Calculated properties

With r²SCAN, we obtain for Lu3TaO7 (C2221) a m_h* (∥ a) of 1.2 mₑ, a m_h* (∥ b) of 2.5 mₑ and an effective hole mass along the crystallographic c axis of 3.2 mₑ.
Calculations on the potassium lanthanum uranium sulfide KLaUS4 (Imma, no. 74) with r2SCAN+rVV10 yield a m_h* (∥ a) of 1.3 mₑ.
Calculations on Cs3ClF6 (Immm) with r²SCAN yield a m_h* (∥ a) of 7.2 mₑ, an effective hole mass along the crystallographic c axis of 36 mₑ and a m_h* (∥ b) of 41 mₑ.
With r2SCAN+rVV10, we obtain for ordered Cs0.5Rb0.5AgBr2 (P4/mmm, no. 123) a m_h* (ab plane) of 0.41 mₑ.
Calculations on Sr2Zn2O2TeS (P3m1, no. 156) with r²SCAN yield a m_h* (ab plane) of 0.42 mₑ.
Calculations on the strontium calcium copper nitride SrCa4Cu2N4 (P4/ncc, no. 130) with r²SCAN yield a m_h* (ab plane) of 16 mₑ and an effective hole mass along the crystallographic c axis of 1.9 mₑ.
Calculations on WMo2Te4Se2 (P3m1, no. 156) with r2SCAN+rVV10 yield a m_h* (ab plane) of 0.55 mₑ.
With r²SCAN, we obtain for the strontium zirconium nitride Sr7ZrN6 (Pbcn, no. 60) a m_h* (∥ b) of 6.7 mₑ, a m_h* (∥ a) of 9.4 mₑ and an effective hole mass along the crystallographic c axis of 17 mₑ.
With r2SCAN+rVV10, we obtain for C12H9MnO3S (P21/m) a m_h* (∥ b) of 1.7 mₑ, an effective hole mass 19° away from the [101] direction of 7.9 mₑ and an effective hole mass 6° away from the [10−1] direction of 8.7 mₑ.
Calculations on AgBi2SbS6 (R3, no. 146) with r2SCAN+rVV10 yield a m_h* (ab plane) of 0.84 mₑ and an effective hole mass along the crystallographic c axis of 1.9 mₑ.
With r2SCAN+rVV10, we obtain for the sodium lanthanum holmium telluride Na2LaHoTe4 (P2/m, no. 10) a m_h at 2° to [100] of 0.59 mₑ, a m_h* (∥ b) of 0.67 mₑ and an effective hole mass along a direction tilted 2° from the normal to the a–b plane of 1.6 mₑ.
With r2SCAN+U+rVV10, we obtain for the rubidium indium chromium bromide RbInCrBr6 (P312, no. 149) a m_h* (ab plane) of 10 mₑ.